Computed values

crystal	symmetry	system	method	remark	result	experimental value
Cs$_2$F$_6$K$_3$Li	C2	-	HSE	-	computed E$_g$^dir 7.279 eV	-
CsH$_2$K	R3m	-	DD-RSH-CAM	-	computed E$_g$^dir 5.242 eV	-
Cd$_2$Sn$_2$Te$_5$Zn	R3m	-	HISS+SOC	-	computed E$_g$^dir 1.432 eV	-
IrLiS$_2$	P$\bar{3}$m1	-	DFT-LDA	-	computed E$_g$^dir 1.256 eV	-
Be$_2$Li$_3$NaS$_4$	Cm	-	LMBJ	-	computed E$_g$^dir 5.477 eV	-
AlAsIn$_2$P$_2$	Cm	at p = 2 GPa	HSE	-	computed E$_g$^dir 1.784 eV	-
S$_3$Se$_3$Sn$_2$Ti	P3m1	at p = 1 GPa	PBEsol+SOC	doubtful: the gap is so narrow that the bands may be crossed or inverted	computed E$_g$^dir 0.174 eV	-
BeHgSe$_3$Zn	Imm2	-	HSE	-	computed E$_g$^dir 1.648 eV	-
CdAl4As4S	R3m	-	AM05	-	computed E$_g$^dir 1.499 eV	-
Rb$_2$S$_2$Te	Cmc2$_1$	(001) plane strained biaxially by +3%	HSE	-	computed E$_g$^dir 1.966 eV	-
Ba$_5$O$_{15}$Ta$_4$	P$\bar{3}$m1	-	HSEsol	-	computed E$_g$^dir 4.464 eV	-
Sc3AlN4	I4/mmm	+1% biaxial strain in the (001) plane, other dimensions held	HSE	-	computed E$_g$^dir 1.427 eV; strain energy 3.168 meV atom⁻¹; direction-averaged in-plane stress σ$_{ip}$ (positive for tension) 4.902 GPa	-
As$_2$GaIn	P3m1	-	HSE	-	computed E$_g$^dir 0.369 eV	Ga0.5In0.5As (alloy, F-43m): band gap = 0.81 eV
CdSeTe$_3$Zn$_3$	Amm2	(010) plane strained biaxially by +1%	HSE	-	computed E$_g$^dir 1.695 eV	-
AuCNO	P2$_1$/m	in the AgNCO lattice	HSE06+D3	-	computed E$_g$^dir 4.474 eV	-
GaN$_2$Sc	R$\bar{3}$m	at p = 5 GPa	r²SCAN	-	computed E$_g$^dir 3.325 eV	-